r2SCAN gives an interstitial palladium atom (Pd_i) in diamond cubic Si (neutral) (remark: rough, as an atom is too loosely held to be harmonic) a Pd–Si stretching force constant for the 4 nearest Si neighbors of 4.2 eV/Å² and a Pd–Si stretching force constant for the 5th to 10th nearest Si atoms of 0.9 eV/Å².